A Zn atom (bonded to 4 O at 1.90 to 2.10 Å) in amorphous In-Ga-Zn-O (In:Ga:Zn = 1:1:2) (defect-free, melt-quenched sample 7) was studied in r2SCAN meta-GGA (remark: such values missed their lab check; a learned potential made the glass), where its ⁶⁷Zn C_Q equals -20.7 MHz and its electric-field-gradient (EFG) asymmetry η equals 0.61.

An ordered monolayer of the amine C4H11N (R-NH2 → RNH2*, R = butyl) on bare tetragonal SrTiO3(001), SrO-ended (3-molecule cell, 4.95 molecules/nm²) was studied in rev-vdW-DF2, where its number of gauche dihedrals in the tail chains equals 0 per cell, its average number of molecule–surface bonds equals 1 per molecule and its average adsorbate–substrate bond length d(N–Sr) equals 2.73 Å.

Within PBE0-D3(BJ)/SMD//B3LYP-D4, the aqueous cleavage of the Si-Si bond of Si(OH)3-SiH2PH2 (a cluster model of phosphorus-doped silicon) by F⁻ (associative pathway, 3 additional explicit waters, etchant concentration 1 mol/L) (remark: this method missed its lab check) is found to have a free energy of the pre-reaction complex with respect to the isolated reactants at 25 °C of 8.4 kJ mol⁻¹, a Gibbs energy of activation Δ‡G for TS1 measured from the isolated reactants (formation of the Si-F bond, 25 °C) of 44.0 kJ mol⁻¹, a ΔG(INT) vs. separated reactants (adduct, 25 °C) of 34.5 kJ mol⁻¹, a G_TS2 − ΣG(isolated reactants) at 25 °C (cleavage of the Si–Si bond and transfer of H) of 49.0 kJ mol⁻¹ and a Gibbs free energy change from the separated reactants to the product complex at 25 °C of -65.6 kJ mol⁻¹.

The ligand transfer F* + SiF3Cl → Cl* + SiF4, which hands Cl to a top Ga atom (originally bonded to 3 F and 2 O) on fluorinated β-Ga2O3(010) with 11.6 F/nm² (lateral cell area of 1.37 nm²) was studied in transition-state theory on ωB97M-V//r2SCAN+rVV10 (remark: r2SCAN+rVV10 missed its lab check on barriers; the barrier may be largely the molecule's release from another site; the surface is metastable, as it has a lower form), where its base-10 logarithm of the forward rate per unoccupied site in s⁻¹, from the gas at 1 Torr, 150 °C equals 3.7, its base-10 logarithm of the forward rate per unoccupied site in s⁻¹, from the gas at 1 Torr, 250 °C equals 3.0, its base-10 logarithm of the forward rate per unoccupied site in s⁻¹, from the gas at 1 Torr, 350 °C equals 2.5, its log10 k (k in s⁻¹) at 150 °C, starting from the adsorbed state equals 7.0, its log10 k (k in s⁻¹) at 250 °C, starting from the adsorbed state equals 8.1 and its log10 k (k in s⁻¹) at 350 °C, starting from the adsorbed state equals 8.8.

Within ωB97M-V/SMD//B3LYP-D4, the aqueous reaction Si(NHSiH3)(NH2)2-NH2 + H2PO4⁻ (Si–N scission, SiN_x cluster model) (3 extra explicit H2O, [etchant] = 1 M, associative alternative to the lowest pathway found) (remark: this method missed its lab check; ωB97M-V's Si-N barriers are far below those from measured etch rates) is found to have a Gibbs free energy barrier at 25 °C (largest rise from the reactants or any preceding minimum) of 30.0 kJ mol⁻¹.

Co replacing Ti at the bilayer graphene/C54 TiSi2(001) coincidence interface (substituting on the most compressed Ti site, one solute atom per 0.59 nm², matched at 1:4 surface cells, rotated by 0.1°, graphene strained by -2.8% and -3.4%, with a the shortest axis and c the longest) was studied in r2SCAN+rVV10 (remark: not checked against measurements; an idealized interface, with no sites tried inside the graphene), where its energy change on moving the solute from a substitutional site in bulk TiSi2 to the segregation site equals -0.16 eV.

Within HSE06 on r2SCAN geometries, an O atom (bonded to 1 Ga and 3 Zn; to 1 Ga and 2 Zn without the defect; 3.02 Å from the defect) at interstitial H (charge -1; as H on metal; nearest metals Zn at 1.7 Å, Zn at 1.7 Å, Zn at 2.8 Å, Zn at 3.1 Å and Ga at 3.2 Å) in amorphous gallium zinc oxide with an atomic Ga:Zn ratio of 1:1 (remark: such values missed their lab check; a learned potential made the glass; usually not the lowest form at this charge; the sign means little, as η is near 1) is found to have an oxygen-17 quadrupolar coupling C_Q of -3.15 MHz.

The reaction Zr* + 4 F* + H2(g) → Zr vacancy + ZrHF3(g) + HF(g) at a top Zr atom (originally bonded to 6 F; already out on the surface, 6.4 Å from its lattice site) on fluorinated monoclinic ZrO2(-111) surface at a F coverage of 18.0 nm⁻² (reconstructed surface, 1.33 nm² cell) was studied in ωB97M-V//r2SCAN+rVV10 (remark: r2SCAN+rVV10 missed its lab check on which materials etch; the surface has many rebuilt forms, and lower ones may exist; the surface is metastable, as it has a lower form), where its overall reaction energy per atom removed equals 4.65 eV.

Within r2SCAN+rVV10 on rev-vdW-DF2 geometries, an ordered monolayer of the phosphonic acid C11H26NO3P (R-PO(OH)2 → RPO3H* + ½ H2, R = 11-aminoundecyl) on bare RuAl(110) (3.19 molecules per nm², 2 per cell) (remark: not checked against measurements; r2SCAN+rVV10's magnetism here may be an artefact) is found to have an average reaction energy per adsorbate (uncoated surface and gas as reference, negative = favourable) of -3.03 eV and a bare-surface work function Φ0 of 4.82 eV.

an O vacancy with added H near the interface of monoclinic HfO2(001) on amorphous SiO2 (2.5 Å into the monoclinic HfO2 from interface 1) was studied in HSE06 hybrid DFT (remark: one site in one model; a nearby site is lower; a lower state of another sort isn't counted; not checked against measurements), where its passivation reaction energy (negative if exothermic) exchanging atoms with H2 molecules (Fermi level at mid-gap of monoclinic HfO2) equals -0.59 eV.

La migration by the vacancy mechanism in MoP in P-6m2 (on Mo's site, paired with a vacancy of Mo, rich limits set by the pure elements or spontaneous vacancies, ignoring other compounds) was studied in r2SCAN meta-GGA (remark: this method missed its lab check; a structure wasn't relaxed in its final electronic state; a saddle isn't fully relaxed; an upper bound; diffusion in real samples may be far faster), where its activation energy for diffusion including vacancy formation in the molybdenum-rich limit equals 5.79 eV and its activation energy for diffusion including vacancy formation in the phosphorus-rich limit equals 4.38 eV.

the gas-phase protolysis TaHCp2(OH)2 + H2O → TaCp2(OH)3 + H2 was studied in ωB97X-D3(BJ), where its entropy of activation at 298 K and 1 bar (singlet pathway, from separated reactants) equals -150.4 J/(mol K) and its zero-point energy correction to the activation enthalpy from separated reactants (singlet pathway) equals -8.1 kJ mol⁻¹.

The reaction Ge-S + HCl → Ge-Cl + H-S of one molecule with one Ge-S bond in non-crystalline GeS2 (transition state of the reaction at one 2.35 Å bond chosen for a low-energy saddle point, where the Ge under attack has 2 S neighbours and the leaving S has 2 Ge, its other bond lying at 83° to this one) was studied in r2SCAN+rVV10 (remark: a learned potential made the glass; the attacked bond doesn't fully break), where its atoms-in-molecules (AIM) charge on the Ge undergoing attack equals 0.93 e, its Bader charge on the leaving S atom equals -0.76 e, its q_Bader(Cl of the molecule) equals -0.42 e and its Bader effective charge of the H atom that undergoes transfer equals 0.36 e.

A substitutional C impurity at the N site (C_N) in Al7GaN8 in Cm, #8 (ordered alloy, Wyckoff position 2a, neighbors: 3 Al + 1 Ga, mean distance 1.91 Å) was studied in r2SCAN meta-GGA, where its nearest-neighbour C–N distance, charge state +3 equals 1.21 Å and its Δr(C) from the lattice site, q = +3 equals 2.22 Å.

Within r2SCAN meta-GGA, diffusion of magnesium along the Σ3 (112)[1-10] symmetrical tilt grain boundary in body-centered cubic molybdenum (remark: this method missed its lab check) is found to have a segregation energy from the Mo lattice interior, most stable bulk site as reference (negative = stable segregation) of -0.02 eV.

A substitutional Ir impurity at the Hf site (Ir_Hf) in monoclinic hafnium dioxide in P21/c, #14 (charge +2, spin 3/2, about C1 symmetry, nucleus: Hf with 7 O at 2.03 to 2.23 Å, 3.21 Å from the atom with the most spin) was studied in DD-PBE0 on HSE06 geometries (remark: hardly checked against measurements for such a metal; the ground state is unsure; the isotropic part lacks core polarization), where its ¹⁷⁷Hf Fermi contact hyperfine interaction equals 6.37 MHz and its dipolar ¹⁷⁷Hf hyperfine coupling constant T (A∥ = a_iso + 2T) equals 0.89 MHz.